DFT results

r2SCAN+rVV10 predicts that a free-standing (111) film of 4 cation layers cut from polar orthorhombic (Pca21) HfO2 (polar axis c, with 4 H2O taken up on each face and 1 × (H⁺ taken off on the positive face and H⁺ added on the negative face) per 45 Å² cell) (remark: not checked against measurements) has a mean distance from OH to its 3 neighboring cations at the surface with positive polarization charge of 2.25 Å, a ⟨q_Bader⟩ for OH coordinated by 3 cations on the positive polar face of -0.68 e and a mean q_Bader of H2O bound to 1 cation (P+ surface) of 0.02 e.